r2SCAN run on K2NiF4-type potassium tetrafluorocobaltate(II) finished: lattice constant a = 4.049 Å, c-axis length = 12.98 Å, mass per unit volume = 3.327 g/cm³, average distance from each atom to its closest neighbor = 2.185 Å, shortest nearest-neighbor distance = 2.010 Å; vs experiment: a = 4.073, c = 13.087 Å (K2NiF4 type), density 3.22 g/cm³